Relaxed structures from a DFT study of As on N's site next to Be on Ga's site in GaN (P63mc)

They can include metastable forms and reference structures, such as a clean host or a free molecule. Learned potentials proposed many of the starting structures, and made any amorphous part.

A periodic cell (AsBeGa149N149, charge +1), relaxed in r2SCAN:
300
Lattice="15.919 0 0 -7.9595 13.7863 0 0 0 15.5531" pbc="T T T"
Ga 0 1.808 0.001
Ga 3.195 1.814 0.002
Ga 12.738 1.845 0.003
Ga 6.372 1.851 -0.001
Ga 9.55 1.862 0.001
Ga -1.603 4.544 0.002
Ga 1.615 4.487 0.009
Ga 7.953 4.609 0.001
Ga 11.143 4.605 -0.001
Ga -3.162 7.346 0.009
Ga 3.091 7.344 0.016
Ga 6.342 7.349 0.007
Ga 9.549 7.351 0.001
Ga -4.773 10.111 0
Ga 7.961 10.111 0.003
Ga -6.363 12.855 0.001
Ga -3.189 12.897 0.003
Ga 0.042 12.874 0.014
Ga 3.197 12.932 0.016
Ga 6.381 12.876 0.006
Ga 0.03 7.066 0.105
Ga 4.837 10.196 0.051
Ga -1.676 10.256 0.094
Be 1.926 10.514 0.283
N 4.769 4.603 1.949
N -4.765 10.104 1.948
N 7.957 10.106 1.949
N 1.646 10.189 1.917
N 0.002 1.824 1.953
N 3.187 1.826 1.954
N 6.365 1.85 1.951
N 12.743 1.844 1.954
N 9.555 1.854 1.953
N -1.589 4.587 1.954
N 1.597 4.568 1.96
N 7.957 4.605 1.953
N 11.146 4.601 1.951
N 0.007 7.303 2.022
N -3.173 7.352 1.957
N 3.167 7.361 1.958
N 6.361 7.356 1.953
N 9.55 7.355 1.951
N -1.588 10.127 1.995
N 4.77 10.115 1.953
N -6.364 12.857 1.952
N -3.178 12.868 1.954
N 0.003 12.889 1.966
N 3.197 12.897 1.967
N 6.37 12.863 1.954
Ga 0.055 9.205 2.541
Ga 1.596 0.91 2.596
Ga 4.782 0.923 2.598
Ga 7.96 0.943 2.594
Ga 11.146 0.945 2.604
Ga 14.328 0.919 2.599
Ga 0 3.66 2.599
Ga 3.192 3.661 2.6
Ga 6.365 3.687 2.592
Ga 9.55 3.689 2.595
Ga 12.734 3.678 2.597
Ga -1.603 6.414 2.629
Ga 1.608 6.397 2.63
Ga 4.768 6.437 2.591
Ga 7.957 6.438 2.595
Ga 11.142 6.436 2.592
Ga -3.182 9.181 2.611
Ga 3.166 9.201 2.595
Ga 6.373 9.183 2.601
Ga 9.554 9.189 2.593
Ga -4.769 11.946 2.594
Ga 7.963 11.946 2.598
Ga -1.581 11.98 2.621
Ga 1.597 11.989 2.623
Ga 4.773 11.971 2.609
N 1.594 0.914 4.547
N 4.78 0.919 4.547
N 7.961 0.934 4.545
N 14.326 0.916 4.549
N 0 3.669 4.547
N 3.189 3.67 4.549
N 6.367 3.683 4.544
N 9.55 3.685 4.546
N 12.734 3.678 4.547
N 4.777 6.435 4.541
N 7.957 6.44 4.546
N 11.14 6.437 4.543
N 0.016 9.194 4.51
N 3.187 9.193 4.542
N 6.367 9.194 4.544
N 9.552 9.193 4.543
N -4.773 11.947 4.544
N 7.96 11.946 4.547
N 4.778 11.951 4.548
N 11.144 0.932 4.551
N -1.598 6.427 4.566
N 1.602 6.42 4.565
N -3.181 9.19 4.552
N -1.588 11.957 4.558
N 1.595 11.966 4.564
Ga 0.002 1.831 5.188
Ga 3.186 1.833 5.188
Ga 6.368 1.846 5.188
Ga 9.551 1.849 5.19
Ga 12.737 1.842 5.191
Ga -1.591 4.585 5.19
Ga 1.595 4.579 5.191
Ga 4.776 4.597 5.187
Ga 7.958 4.601 5.186
Ga 11.143 4.599 5.187
Ga -3.19 7.35 5.189
Ga 0.005 7.355 5.168
Ga 3.191 7.353 5.183
Ga 6.366 7.354 5.188
Ga 9.55 7.355 5.186
Ga -4.776 10.112 5.186
Ga -1.579 10.109 5.168
Ga 1.595 10.118 5.177
Ga 4.778 10.114 5.185
Ga 7.96 10.11 5.189
Ga -6.366 12.864 5.187
Ga -3.186 12.871 5.19
Ga 0 12.887 5.187
Ga 3.192 12.882 5.19
Ga 6.371 12.867 5.192
N 0.001 1.831 7.138
N 3.184 1.834 7.139
N 6.367 1.843 7.14
N 9.551 1.843 7.142
N 12.737 1.839 7.141
N -1.592 4.585 7.136
N 1.593 4.583 7.137
N 4.775 4.598 7.139
N 7.957 4.6 7.139
N 11.143 4.598 7.139
N 0.001 7.349 7.123
N -3.191 7.351 7.133
N 3.189 7.351 7.127
N 6.364 7.356 7.141
N 9.549 7.355 7.139
N -4.78 10.111 7.135
N -1.591 10.112 7.124
N 1.595 10.116 7.13
N 4.78 10.115 7.133
N 7.957 10.108 7.141
N -6.368 12.863 7.139
N -3.187 12.869 7.138
N -0.003 12.882 7.13
N 3.195 12.877 7.135
N 6.368 12.865 7.143
Ga 1.593 11.969 7.746
Ga 1.593 0.915 7.777
Ga 4.778 0.921 7.778
Ga 7.959 0.928 7.782
Ga 11.144 0.926 7.781
Ga 14.327 0.917 7.779
Ga -0.001 3.668 7.775
Ga 3.187 3.671 7.777
Ga 6.366 3.68 7.78
Ga 9.549 3.682 7.779
Ga 12.733 3.676 7.778
Ga -1.599 6.426 7.751
Ga 1.599 6.425 7.751
Ga 4.775 6.433 7.78
Ga 7.957 6.436 7.778
Ga 11.139 6.434 7.778
Ga -3.188 9.189 7.757
Ga 0 9.189 7.75
Ga 3.192 9.187 7.752
Ga 6.365 9.193 7.783
Ga 9.549 9.191 7.779
Ga -4.776 11.947 7.777
Ga 4.775 11.949 7.783
Ga 7.96 11.946 7.78
Ga -1.589 11.957 7.76
N 1.592 0.913 9.729
N 4.779 0.919 9.73
N 7.958 0.924 9.736
N 11.142 0.924 9.734
N 14.325 0.914 9.731
N -0.002 3.667 9.727
N 3.188 3.668 9.728
N 6.365 3.681 9.733
N 9.548 3.682 9.732
N 12.73 3.674 9.73
N -1.609 6.417 9.698
N 1.606 6.415 9.7
N 4.769 6.435 9.736
N 7.954 6.438 9.732
N 11.139 6.435 9.731
N -3.195 9.185 9.71
N -0.002 9.185 9.709
N 3.196 9.181 9.698
N 6.359 9.194 9.742
N 9.547 9.192 9.734
N -4.774 11.945 9.731
N 4.769 11.943 9.741
N 7.958 11.945 9.734
N -1.586 11.963 9.712
N 1.593 11.983 9.686
Ga -0.001 7.31 10.285
Ga -1.612 10.123 10.301
Ga 1.616 10.144 10.256
Ga 0 1.83 10.366
Ga 3.184 1.832 10.365
Ga 6.367 1.843 10.371
Ga 9.55 1.845 10.37
Ga 12.735 1.838 10.367
Ga -1.594 4.586 10.36
Ga 1.593 4.581 10.357
Ga 4.772 4.596 10.371
Ga 7.956 4.599 10.369
Ga 11.141 4.597 10.368
Ga -3.184 7.349 10.356
Ga 3.173 7.354 10.362
Ga 6.361 7.352 10.37
Ga 9.547 7.352 10.369
Ga -4.778 10.107 10.365
Ga 4.762 10.105 10.376
Ga 7.954 10.109 10.371
Ga -6.367 12.863 10.368
Ga -3.182 12.869 10.362
Ga 0.008 12.872 10.37
Ga 3.177 12.875 10.371
Ga 6.365 12.864 10.368
N -0.002 7.294 12.223
N 1.62 10.175 12.172
N 0 1.822 12.32
N 3.185 1.826 12.318
N 6.369 1.844 12.326
N 9.55 1.848 12.323
N 12.736 1.837 12.32
N -1.591 4.584 12.316
N 1.591 4.57 12.309
N 4.767 4.606 12.327
N 7.954 4.603 12.323
N 11.143 4.601 12.323
N -3.176 7.352 12.318
N 3.152 7.368 12.332
N 6.352 7.354 12.328
N 9.548 7.352 12.324
N -4.771 10.102 12.326
N -1.609 10.125 12.257
N 7.946 10.103 12.33
N -6.366 12.855 12.323
N -3.177 12.863 12.318
N 0.016 12.867 12.335
N 3.177 12.876 12.331
N 6.363 12.858 12.324
N 4.735 10.1 12.357
Ga 0.028 9.184 12.61
Ga -1.585 6.423 12.939
Ga 1.575 6.4 12.947
Ga -3.166 9.19 12.941
Ga 3.095 9.215 12.94
Ga -1.58 11.952 12.945
Ga 1.594 0.909 12.958
Ga 4.781 0.918 12.954
Ga 7.962 0.925 12.965
Ga 11.14 0.931 12.956
Ga 14.323 0.914 12.955
Ga -0.002 3.658 12.954
Ga 3.185 3.662 12.954
Ga 6.363 3.685 12.961
Ga 9.547 3.686 12.959
Ga 12.732 3.674 12.953
Ga 4.751 6.447 12.961
Ga 7.95 6.438 12.96
Ga 11.145 6.437 12.958
Ga 6.345 9.189 12.95
Ga 9.549 9.188 12.953
Ga -4.769 11.945 12.955
Ga 1.602 11.94 13.001
Ga 7.958 11.944 12.957
Ga 4.764 11.955 12.95
N 1.597 0.901 14.913
N 4.787 0.924 14.907
N 7.968 0.929 14.919
N 14.319 0.909 14.911
N 11.146 0.953 14.91
N -0.007 3.637 14.912
N 3.21 3.632 14.906
N 6.36 3.697 14.915
N 9.547 3.698 14.913
N 12.723 3.671 14.908
N 1.619 6.279 14.906
N -1.599 6.385 14.906
N 4.725 6.48 14.92
N 7.943 6.452 14.915
N 11.153 6.451 14.915
N -3.122 9.198 14.912
As 0.456 9.19 14.879
N 2.697 9.226 14.929
N 6.316 9.195 14.914
N 9.552 9.192 14.911
N -4.763 11.942 14.913
N 7.957 11.94 14.914
N -1.585 12.002 14.906
N 4.764 11.963 14.913
N 1.649 11.943 14.981
Ga 4.761 4.609 15.55

A periodic cell (AsBeGa149N149, net moment 1 μB), relaxed in r2SCAN:
300
Lattice="15.919 0 0 -7.9595 13.7863 0 0 0 15.5531" pbc="T T T"
Ga 6.362 1.838 0
Ga 9.548 1.836 0
Ga 12.742 1.843 0.009
Ga 3.158 1.886 0.004
Ga 4.787 4.605 0.003
Ga 7.947 4.598 0.002
Ga 11.096 4.604 0.004
Ga 0.028 7.308 0.004
Ga -3.217 7.407 0.006
Ga 3.197 7.359 0.003
Ga 6.372 7.356 0.002
Ga 9.542 7.356 0.002
Ga -4.776 10.11 0.003
Ga 1.589 10.107 0
Ga 4.771 10.1 0.002
Ga 7.957 10.101 0.002
Ga -6.338 12.813 0.006
Ga 6.351 12.823 0.004
Ga -0.001 12.868 0
Ga 3.18 12.867 0
Ga 0.03 1.594 0.105
Ga -1.789 4.746 0.105
Be 1.976 4.819 0.166
N 1.642 4.625 1.862
N 0.003 1.786 2.027
N 3.181 1.837 1.959
N 6.369 1.839 1.952
N 9.55 1.839 1.953
N 12.737 1.84 1.961
N -1.637 4.625 2.027
N 4.787 4.599 1.955
N 7.957 4.597 1.954
N 11.132 4.597 1.957
N -3.195 7.366 1.96
N -0.004 7.352 1.959
N 3.192 7.362 1.955
N 6.37 7.355 1.954
N 9.547 7.354 1.955
N -4.779 10.109 1.956
N -1.593 10.111 1.952
N 1.592 10.112 1.952
N 4.775 10.108 1.954
N 7.958 10.107 1.955
N -6.363 12.852 1.96
N -3.184 12.867 1.952
N 0 12.868 1.954
N 3.183 12.867 1.953
N 6.363 12.858 1.957
Ga 0.029 3.694 2.519
Ga 1.614 0.897 2.624
Ga 4.777 0.92 2.587
Ga 7.958 0.919 2.593
Ga 11.139 0.917 2.592
Ga 14.31 0.903 2.625
Ga 3.181 3.682 2.576
Ga 6.369 3.675 2.594
Ga 9.543 3.676 2.596
Ga 12.712 3.671 2.625
Ga 1.594 6.43 2.577
Ga 4.778 6.436 2.592
Ga 7.957 6.434 2.595
Ga 11.138 6.437 2.597
Ga -1.601 6.465 2.624
Ga -3.186 9.2 2.599
Ga 0.001 9.192 2.587
Ga 3.182 9.194 2.594
Ga 6.366 9.19 2.595
Ga 9.55 9.191 2.596
Ga -4.769 11.943 2.599
Ga -1.592 11.949 2.591
Ga 1.59 11.948 2.593
Ga 4.77 11.942 2.596
Ga 7.959 11.943 2.597
N 4.78 0.918 4.541
N 7.959 0.919 4.546
N 11.138 0.917 4.545
N 0.007 3.681 4.501
N 3.185 3.677 4.535
N 6.369 3.675 4.546
N 9.547 3.676 4.548
N 1.592 6.436 4.535
N 4.778 6.436 4.542
N 7.958 6.434 4.548
N 11.14 6.435 4.548
N 0 9.197 4.541
N 3.182 9.194 4.546
N 6.366 9.191 4.548
N 9.551 9.191 4.548
N -1.592 11.949 4.545
N 1.591 11.949 4.546
N 4.772 11.946 4.548
N 7.959 11.946 4.548
N 1.601 0.91 4.565
N 14.317 0.913 4.567
N 12.724 3.672 4.567
N -1.596 6.448 4.565
N -3.184 9.196 4.55
N -4.773 11.947 4.55
Ga 0.002 1.845 5.163
Ga 3.193 1.84 5.178
Ga 6.368 1.838 5.185
Ga 9.548 1.838 5.187
Ga 12.725 1.833 5.193
Ga -1.585 4.595 5.163
Ga 1.591 4.596 5.166
Ga 4.777 4.597 5.175
Ga 7.957 4.596 5.188
Ga 11.134 4.599 5.19
Ga -3.191 7.359 5.191
Ga 0.005 7.361 5.178
Ga 3.185 7.354 5.175
Ga 6.367 7.353 5.187
Ga 9.548 7.354 5.187
Ga -4.776 10.111 5.189
Ga -1.59 10.112 5.186
Ga 1.591 10.112 5.185
Ga 4.774 10.109 5.188
Ga 7.958 10.108 5.187
Ga -6.366 12.859 5.191
Ga -3.182 12.869 5.186
Ga -0.001 12.868 5.186
Ga 3.181 12.866 5.187
Ga 6.366 12.859 5.19
N 0 1.838 7.123
N 3.191 1.836 7.125
N 6.367 1.839 7.139
N 9.55 1.838 7.14
N 12.727 1.834 7.137
N -1.593 4.597 7.123
N 1.594 4.598 7.123
N 4.781 4.599 7.126
N 7.958 4.596 7.14
N 11.135 4.599 7.138
N -3.191 7.358 7.139
N 0.001 7.361 7.125
N 3.189 7.357 7.126
N 6.367 7.353 7.139
N 9.549 7.354 7.139
N -4.777 10.11 7.141
N -1.591 10.112 7.14
N 1.591 10.111 7.139
N 4.775 10.11 7.14
N 7.958 10.109 7.139
N -6.368 12.86 7.139
N -3.183 12.868 7.14
N -0.001 12.868 7.139
N 3.182 12.867 7.14
N 6.366 12.859 7.138
Ga 1.6 0.918 7.755
Ga 4.776 0.92 7.781
Ga 7.958 0.919 7.779
Ga 11.139 0.917 7.781
Ga 14.322 0.915 7.756
Ga 0 3.677 7.754
Ga 3.193 3.674 7.751
Ga 6.366 3.677 7.777
Ga 9.548 3.676 7.779
Ga 12.729 3.676 7.756
Ga -1.59 6.442 7.755
Ga 1.593 6.445 7.751
Ga 4.774 6.434 7.775
Ga 7.958 6.434 7.778
Ga 11.14 6.436 7.779
Ga -3.184 9.194 7.779
Ga 0 9.192 7.781
Ga 3.183 9.19 7.777
Ga 6.366 9.19 7.778
Ga 9.55 9.191 7.778
Ga -4.774 11.948 7.779
Ga -1.592 11.949 7.78
Ga 1.59 11.948 7.779
Ga 4.773 11.946 7.779
Ga 7.959 11.945 7.779
N 1.608 0.912 9.706
N 4.773 0.921 9.735
N 7.958 0.919 9.732
N 11.141 0.919 9.734
N 14.314 0.91 9.706
N 0.001 3.678 9.712
N 3.203 3.669 9.695
N 6.367 3.677 9.731
N 9.547 3.676 9.732
N 12.72 3.671 9.706
N 4.773 6.433 9.73
N 7.958 6.434 9.73
N 11.142 6.435 9.73
N -1.591 6.452 9.706
N 1.594 6.456 9.694
N -3.184 9.195 9.731
N 0 9.189 9.735
N 3.183 9.191 9.731
N 6.367 9.191 9.73
N 9.55 9.191 9.73
N -4.773 11.947 9.731
N -1.592 11.949 9.733
N 1.591 11.948 9.732
N 4.772 11.946 9.732
N 7.959 11.948 9.73
Ga 0.002 1.809 10.301
Ga -1.617 4.613 10.301
Ga 1.627 4.616 10.285
Ga 3.182 1.848 10.373
Ga 6.366 1.839 10.371
Ga 9.549 1.838 10.371
Ga 12.735 1.839 10.362
Ga 4.774 4.594 10.373
Ga 7.956 4.596 10.369
Ga 11.138 4.596 10.365
Ga 0.007 7.348 10.373
Ga -3.185 7.357 10.364
Ga 3.181 7.353 10.373
Ga 6.365 7.352 10.367
Ga 9.55 7.354 10.369
Ga -4.777 10.11 10.368
Ga -1.59 10.11 10.373
Ga 1.591 10.109 10.371
Ga 4.774 10.108 10.369
Ga 7.959 10.109 10.369
Ga -6.365 12.865 10.364
Ga -3.184 12.87 10.373
Ga -0.001 12.868 10.371
Ga 3.182 12.867 10.371
Ga 6.365 12.864 10.365
N 0.001 1.797 12.242
N -1.628 4.618 12.242
N 1.643 4.626 12.205
N 6.365 1.839 12.324
N 9.551 1.838 12.325
N 12.741 1.842 12.322
N 3.174 1.859 12.336
N 4.77 4.595 12.328
N 7.956 4.596 12.321
N 11.139 4.597 12.32
N 0.012 7.335 12.336
N 3.18 7.35 12.328
N -3.188 7.357 12.316
N 6.368 7.354 12.32
N 9.549 7.354 12.322
N -4.778 10.11 12.319
N -1.588 10.108 12.326
N 1.59 10.109 12.324
N 4.774 10.107 12.321
N 7.958 10.109 12.322
N -6.366 12.863 12.316
N -3.184 12.873 12.326
N 0 12.868 12.323
N 3.183 12.869 12.325
N 6.366 12.864 12.32
Ga 0.022 3.69 12.646
Ga 1.589 0.915 12.958
Ga 4.767 0.929 12.968
Ga 7.957 0.919 12.962
Ga 11.146 0.921 12.962
Ga 14.335 0.919 12.951
Ga 3.16 3.705 12.998
Ga 6.362 3.678 12.958
Ga 9.546 3.677 12.957
Ga 12.738 3.685 12.951
Ga -1.598 6.435 12.958
Ga 1.604 6.4 12.998
Ga 4.777 6.435 12.96
Ga 7.957 6.434 12.959
Ga 11.142 6.437 12.959
Ga -3.185 9.195 12.957
Ga 0.004 9.179 12.968
Ga 3.181 9.187 12.958
Ga 6.366 9.19 12.959
Ga 9.551 9.192 12.96
Ga -4.774 11.947 12.957
Ga -1.592 11.949 12.963
Ga 1.59 11.947 12.962
Ga 4.773 11.945 12.957
Ga 7.961 11.946 12.959
N 1.636 0.836 14.913
N 4.76 0.939 14.921
N 7.957 0.919 14.915
N 11.148 0.922 14.918
N 14.311 0.873 14.914
N 6.364 3.675 14.912
N 9.529 3.673 14.911
N 12.687 3.686 14.914
As 0.141 3.758 14.931
N 4.788 6.442 14.914
N 7.957 6.434 14.913
N 11.133 6.441 14.916
N -1.642 6.515 14.913
N -3.191 9.219 14.908
N 0.009 9.169 14.921
N 3.181 9.19 14.912
N 6.366 9.19 14.913
N 9.55 9.191 14.915
N -4.756 11.929 14.908
N 1.59 11.947 14.915
N 4.761 11.932 14.911
N 7.96 11.936 14.916
N -1.59 11.95 14.916
N 3.133 3.759 14.965
N 1.637 6.35 14.965
Ga -1.584 10.106 15.551
Ga -3.185 12.878 15.551

A periodic cell (AsBeGa149N149, charge -1), relaxed in r2SCAN:
300
Lattice="15.919 0 0 -7.9595 13.7863 0 0 0 15.5531" pbc="T T T"
Ga 3.185 1.834 0.004
Ga 6.367 1.842 0.003
Ga 9.551 1.842 0.003
Ga 12.732 1.834 0.004
Ga -1.597 4.58 0.024
Ga 1.595 4.58 0.024
Ga 4.777 4.597 0.002
Ga 7.959 4.598 0.003
Ga 11.14 4.597 0.002
Ga -3.204 7.363 0.018
Ga 3.202 7.363 0.018
Ga 6.372 7.358 0.004
Ga 9.546 7.358 0.004
Ga -6.367 12.866 0
Ga -3.185 12.873 0.003
Ga -0.001 12.877 0
Ga 3.184 12.873 0.003
Ga 6.366 12.866 0
N -0.001 7.364 1.905
N -4.781 10.115 1.949
N 4.78 10.115 1.949
N -0.001 1.832 1.951
N 3.183 1.836 1.957
N 6.366 1.841 1.958
N 9.551 1.841 1.958
N 12.735 1.836 1.957
N -1.593 4.585 1.971
N 1.592 4.585 1.971
N 4.777 4.597 1.956
N 7.959 4.598 1.957
N 11.141 4.597 1.956
N -3.197 7.359 1.967
N 3.195 7.359 1.967
N 6.37 7.357 1.957
N 9.547 7.357 1.957
N -1.598 10.12 1.951
N 1.597 10.12 1.951
N 7.959 10.112 1.954
N -6.369 12.868 1.955
N -3.189 12.873 1.957
N -0.001 12.876 1.955
N 3.188 12.873 1.957
N 6.368 12.868 1.955
Ga 1.591 0.918 2.593
Ga 4.775 0.92 2.596
Ga 7.959 0.922 2.595
Ga 11.142 0.92 2.596
Ga 14.327 0.918 2.593
Ga -0.001 3.667 2.595
Ga 3.188 3.674 2.595
Ga 6.368 3.678 2.595
Ga 9.55 3.678 2.595
Ga 12.73 3.674 2.595
Ga -1.585 6.443 2.562
Ga 1.583 6.443 2.562
Ga 4.78 6.435 2.595
Ga 7.959 6.437 2.596
Ga 11.138 6.435 2.595
Ga -3.186 9.202 2.583
Ga -0.001 9.194 2.564
Ga 3.185 9.201 2.583
Ga 6.366 9.196 2.593
Ga 9.552 9.196 2.593
Ga -4.777 11.949 2.593
Ga 4.775 11.949 2.593
Ga 7.959 11.949 2.593
Ga -1.592 11.953 2.585
Ga 1.591 11.953 2.585
N 1.591 0.918 4.547
N 4.776 0.92 4.549
N 7.959 0.922 4.548
N 11.142 0.92 4.549
N 14.326 0.918 4.547
N -0.001 3.667 4.541
N 3.19 3.672 4.544
N 6.368 3.677 4.547
N 9.549 3.677 4.547
N 12.727 3.672 4.544
N -1.594 6.434 4.525
N 1.593 6.434 4.525
N 4.782 6.432 4.544
N 7.959 6.435 4.548
N 11.136 6.432 4.544
N -3.191 9.197 4.533
N -0.001 9.196 4.526
N 3.189 9.197 4.533
N 6.367 9.194 4.548
N 9.551 9.194 4.548
N -4.777 11.949 4.548
N 4.775 11.949 4.548
N 7.959 11.949 4.548
N -1.593 11.958 4.537
N 1.591 11.958 4.537
Ga -0.001 1.835 5.188
Ga 3.184 1.836 5.187
Ga 6.367 1.839 5.187
Ga 9.55 1.839 5.187
Ga 12.734 1.836 5.187
Ga -1.594 4.592 5.161
Ga 1.592 4.592 5.161
Ga 4.777 4.596 5.185
Ga 7.959 4.597 5.186
Ga 11.141 4.596 5.185
Ga -3.188 7.36 5.161
Ga -0.001 7.356 5.157
Ga 3.187 7.36 5.161
Ga 6.368 7.356 5.187
Ga 9.55 7.356 5.187
Ga -4.775 10.111 5.189
Ga -1.598 10.116 5.159
Ga 1.596 10.116 5.159
Ga 4.773 10.111 5.189
Ga 7.959 10.111 5.188
Ga -6.367 12.866 5.188
Ga -3.183 12.867 5.187
Ga -0.001 12.868 5.185
Ga 3.181 12.867 5.187
Ga 6.366 12.866 5.188
N -0.001 1.834 7.14
N 3.184 1.833 7.138
N 6.367 1.839 7.138
N 9.55 1.839 7.138
N 12.733 1.833 7.138
N -1.595 4.577 7.107
N 1.593 4.577 7.107
N 4.776 4.596 7.136
N 7.959 4.596 7.138
N 11.142 4.596 7.136
N -3.198 7.363 7.11
N -0.001 7.352 7.111
N 3.197 7.363 7.11
N 6.369 7.355 7.138
N 9.549 7.355 7.138
N -4.773 10.109 7.143
N -1.607 10.122 7.103
N 1.605 10.122 7.103
N 4.772 10.109 7.143
N 7.959 10.109 7.142
N -6.368 12.865 7.141
N -3.183 12.867 7.139
N -0.001 12.866 7.138
N 3.182 12.867 7.139
N 6.366 12.865 7.141
Ga -1.616 6.42 7.711
Ga 1.614 6.42 7.711
Ga -0.001 9.222 7.709
Ga 1.592 0.917 7.78
Ga 4.777 0.916 7.779
Ga 7.959 0.917 7.779
Ga 11.14 0.916 7.779
Ga 14.326 0.917 7.78
Ga -0.001 3.677 7.769
Ga 3.184 3.673 7.773
Ga 6.367 3.677 7.779
Ga 9.551 3.677 7.779
Ga 12.734 3.673 7.773
Ga 4.775 6.437 7.773
Ga 7.959 6.435 7.777
Ga 11.143 6.437 7.773
Ga -3.172 9.193 7.784
Ga 3.171 9.193 7.784
Ga 6.364 9.193 7.783
Ga 9.554 9.193 7.783
Ga -4.773 11.946 7.782
Ga -1.592 11.943 7.785
Ga 1.59 11.943 7.785
Ga 4.772 11.946 7.782
Ga 7.959 11.947 7.781
N -1.634 6.403 9.639
N 1.633 6.403 9.639
N -0.001 9.235 9.622
N 1.591 0.916 9.732
N 4.779 0.916 9.729
N 7.959 0.922 9.729
N 11.139 0.916 9.729
N 14.326 0.916 9.732
N -0.001 3.678 9.726
N 3.189 3.669 9.724
N 6.369 3.677 9.73
N 9.549 3.677 9.73
N 12.729 3.669 9.724
N 4.78 6.433 9.724
N 7.959 6.434 9.727
N 11.138 6.433 9.724
N -3.161 9.191 9.742
N 3.16 9.191 9.742
N 6.361 9.194 9.735
N 9.556 9.194 9.735
N -4.773 11.945 9.733
N -1.589 11.943 9.735
N 1.588 11.943 9.735
N 4.772 11.945 9.733
N 7.959 11.947 9.732
Ga -0.001 7.35 10.109
Ga -0.001 1.84 10.372
Ga 3.187 1.833 10.367
Ga 6.368 1.838 10.37
Ga 9.55 1.838 10.37
Ga 12.73 1.833 10.367
Ga -1.598 4.599 10.362
Ga 1.597 4.599 10.362
Ga 4.775 4.596 10.368
Ga 7.959 4.597 10.369
Ga 11.142 4.596 10.368
Ga -3.178 7.346 10.369
Ga 3.176 7.346 10.369
Ga 6.367 7.354 10.367
Ga 9.551 7.354 10.367
Ga -4.758 10.104 10.38
Ga -1.55 10.1 10.424
Ga 1.549 10.1 10.424
Ga 4.756 10.104 10.38
Ga 7.959 10.109 10.374
Ga -6.365 12.862 10.372
Ga -3.177 12.861 10.372
Ga -0.001 12.868 10.375
Ga 3.175 12.861 10.372
Ga 6.364 12.862 10.372
N -0.001 1.832 12.325
N 3.193 1.812 12.319
N 6.367 1.844 12.323
N 9.551 1.844 12.323
N 12.724 1.812 12.319
N -1.636 4.526 12.317
N 1.635 4.526 12.317
N 4.786 4.591 12.324
N 7.959 4.599 12.323
N 11.131 4.591 12.324
N -3.267 7.345 12.32
N 3.266 7.345 12.32
N 6.391 7.359 12.318
N 9.527 7.359 12.318
N -4.752 10.104 12.331
N 4.751 10.104 12.331
N 7.959 10.11 12.326
N -6.367 12.861 12.324
N -3.189 12.878 12.322
N -0.001 12.898 12.325
N 3.188 12.878 12.322
N 6.366 12.861 12.324
As -0.001 7.55 12.361
N -1.52 10.153 12.375
N 1.518 10.153 12.374
Ga 1.593 0.913 12.959
Ga 4.782 0.912 12.963
Ga 7.959 0.93 12.964
Ga 11.135 0.912 12.964
Ga 14.325 0.913 12.959
Ga 3.213 3.635 12.964
Ga 12.705 3.635 12.964
Ga -0.001 3.681 12.96
Ga 6.373 3.676 12.963
Ga 9.545 3.676 12.963
Ga -1.771 6.326 13.033
Ga 1.769 6.326 13.033
Ga 4.823 6.435 12.964
Ga 7.959 6.437 12.964
Ga 11.095 6.435 12.964
Ga -3.11 9.196 12.96
Ga 3.108 9.196 12.96
Ga 6.354 9.196 12.958
Ga 9.564 9.196 12.958
Ga -4.767 11.943 12.959
Ga 4.766 11.943 12.959
Ga 7.959 11.946 12.961
Ga -1.591 11.966 12.964
Ga 1.59 11.966 12.964
Be -0.001 9.539 13.087
N 1.593 0.918 14.914
N 4.776 0.925 14.918
N 7.959 0.933 14.918
N 11.141 0.925 14.918
N 14.325 0.918 14.914
N -0.001 3.676 14.918
N 3.19 3.668 14.92
N 6.369 3.679 14.917
N 9.548 3.679 14.917
N 12.727 3.668 14.92
N 4.79 6.434 14.92
N 7.959 6.435 14.918
N 11.128 6.434 14.92
N -3.18 9.193 14.92
N 3.179 9.193 14.92
N 6.367 9.194 14.914
N 9.551 9.194 14.914
N -0.001 9.271 14.861
N 7.959 11.95 14.916
N -4.776 11.952 14.915
N -1.598 11.976 14.923
N 1.597 11.976 14.923
N 4.775 11.952 14.915
N -1.638 6.408 14.978
N 1.636 6.408 14.978
Ga -0.001 1.836 15.549
Ga -0.001 7.405 15.456
Ga -4.769 10.111 15.544
Ga -1.577 10.123 15.537
Ga 1.575 10.123 15.537
Ga 4.768 10.111 15.544
Ga 7.959 10.111 15.551
